First-principles data

* monoclinic aluminium niobate, -1% strain applied along the [001] axis: DFT (PBEsol) V/N 12 Å³ per atom
* ZrWSe4 (space group #7): PET-MAD-S 1.6 (machine-learned potential) V/N 22 Å³ per atom